Simulation summary

GaAlO3 (space group Cm, No. 8), +0.75% biaxial strain in the (100) plane by GGA-PBEsol → longest distance from O to its first shell of neighbours 2.059 Å, strain normal to the (100) plane -0.881 %
titanium dioxide-II (space group Pbcn, No. 60), +1% uniaxial strain along [001] by LDA → longest distance from O to its first shell of neighbours 2.050 Å, mean transverse strain -0.320 %
cadmium metastannate (space group C2/m, No. 12), -2.4% biaxial strain in the (001) plane by GGA-PBEsol → longest distance from O to its first shell of neighbours 2.224 Å, strain normal to the (001) plane 3.506 %
GeSi2O6 (space group C2, No. 5) by GGA-PBEsol (remark: doubtful) → longest distance from O to its first shell of neighbours 1.760 Å
scandium aluminate (space group C2/m, No. 12), +1.5% biaxial strain in the (001) plane by LDA → longest distance from O to its first shell of neighbours 2.312 Å, strain normal to the (001) plane -1.084 %
Ti2NbVO8 (space group Cmm2, No. 35) by GGA-PBE → longest distance from O to its first shell of neighbours 2.047 Å
Ba3ZrTi2O9 (space group Pmm2), at 2.5 GPa by GGA-PBEsol → longest distance from O to its first shell of neighbours 2.117 Å, change in volume -1.649 %
BaPbZr2O6 (space group Amm2, No. 38), +1.2% biaxial strain in the (001) plane by GGA-PBEsol → longest distance from O to its first shell of neighbours 2.182 Å, strain normal to the (001) plane -0.905 %
CsRbOs4O12 (space group I-4m2, No. 119), -3% biaxial strain in the (001) plane by GGA-PBEsol (remark: doubtful: the cells may differ in a second way, such as a distortion that only some of them made, so their differences needn't come from the stated change) → longest distance from O to its first shell of neighbours 1.919 Å
bilayer iridate Sr3Ir2O7 (space group Ccce, No. 68), -2% uniaxial strain along [100] by r²SCAN → longest distance from O to its first shell of neighbours 2.044 Å, mean transverse strain 0.744 %
bismuth tantalate (space group Cmc2_1, No. 36), +0.75% uniaxial strain along [100] by GGA-PBE → longest distance from O to its first shell of neighbours 2.409 Å, mean transverse strain -0.310 %
ordered Mg0.5Zn0.5O (space group Pmc2_1, No. 26) by GGA-PBEsol → longest distance from O to its first shell of neighbours 1.987 Å
NbOTe (space group Pmn21), at 20 GPa by GGA-PBEsol → longest distance from O to its first shell of neighbours 2.006 Å, change in volume -12.02 %
Sr2RuO2S2 (space group Imm2, No. 44), +1% uniaxial strain along [001] by GGA-PBE → longest distance from O to its first shell of neighbours 2.012 Å, mean transverse strain -0.220 %
copper tungstate (space group P-1, No. 2), -1% uniaxial strain along [010] by GGA-PBE → longest distance from O to its first shell of neighbours 2.043 Å, mean transverse strain 0.374 %
TiPO4 (space group Cmcm) by GGA-PBEsol → longest distance from O to its first shell of neighbours 1.580 Å
TiSi2O6 (space group C2, No. 5), -1.5% biaxial strain in the (001) plane by GGA-PBE → longest distance from O to its first shell of neighbours 1.816 Å, strain normal to the (001) plane 0.315 %
CoMnV2O7 (space group C2, No. 5), -3% uniaxial strain along [010] by GGA-PBEsol → longest distance from O to its first shell of neighbours 2.278 Å, mean transverse strain 0.919 %
hexavanadium tridecaoxide (space group C2/m, No. 12), -1.5% biaxial strain in the (001) plane by GGA-PBE → longest distance from O to its first shell of neighbours 2.071 Å, strain normal to the (001) plane 1.854 %
RhIr3O8 (space group Cmmm, No. 65) by LDA → longest distance from O to its first shell of neighbours 1.982 Å
beta-yttrium pyrosilicate, +1.5% biaxial strain in the (100) plane by GGA-PBEsol → longest distance from O to its first shell of neighbours 1.649 Å, strain normal to the (100) plane -1.297 %
monoclinic tungsten(VI) oxide (space group P2_1/c, No. 14), +1% biaxial strain in the (001) plane by GGA-PBEsol → longest distance from O to its first shell of neighbours 2.059 Å, strain normal to the (001) plane -0.633 %
InGaScAlO6 (space group Cm, No. 8), +1.2% biaxial strain in the (001) plane by GGA-PBEsol → longest distance from O to its first shell of neighbours 2.088 Å, strain normal to the (001) plane -0.758 %
orthorhombic BTO, +3% biaxial strain in the (001) plane by LDA → longest distance from O to its first shell of neighbours 2.142 Å, strain normal to the (001) plane -1.385 %
KLaTi2O6 (space group Pmm2, No. 25) by GGA-PBEsol → longest distance from O to its first shell of neighbours 1.999 Å
BaSrTa2O6 (space group Amm2), at 16 GPa by GGA-PBE → longest distance from O to its first shell of neighbours 2.075 Å, change in volume -8.755 %
Hf3N2O3 (space group Cmcm, No. 63), +0.75% uniaxial strain along [001] by r²SCAN → longest distance from O to its first shell of neighbours 2.313 Å, mean transverse strain -0.170 %
Hf3NbO8 (space group Amm2, No. 38), +2.25% biaxial strain in the (001) plane by GGA-PBE → longest distance from O to its first shell of neighbours 2.111 Å, strain normal to the (001) plane -0.963 %
ordered W0.5Mo0.5O3 (space group Pm, No. 6), +3% biaxial strain in the (001) plane by rVV10 → longest distance from O to its first shell of neighbours 2.015 Å, strain normal to the (001) plane -4.079 %
strontium hafnate (space group Cmcm, No. 63), -0.5% uniaxial strain along [100] by GGA-PBE → longest distance from O to its first shell of neighbours 2.089 Å, mean transverse strain 0.091 %
Pb2SbNbO6 (space group Amm2, No. 38), +1% biaxial strain in the (010) plane by GGA-PBE → longest distance from O to its first shell of neighbours 1.988 Å
YScGa2O6 (space group P21/c), -3% biaxial strain in the (001) plane by GGA-PBEsol → longest distance from O to its first shell of neighbours 2.223 Å, strain normal to the (001) plane 4.182 %